{"compound": "cubic indium monophosphide(110) surface", "space_group": "F4̄3m", "system": "8.4 Å thick layer", "method": "GGA-PBE", "surface energy [J/m²]": 0.58, "experiment": "surface energy = 0.86 J/m² (single crystal, (110) face, indentation bend fracture)"}